Ni3Co3Te8 [R-3m] / DFT (r2SCAN) / elastic shear modulus 39.4 GPa / elastic modulus (E) 103 GPa / lateral contraction ratio ν 0.31 / density ρ 7.71 g cm⁻³ / bulk modulus B 89.4 GPa / A^U 0.07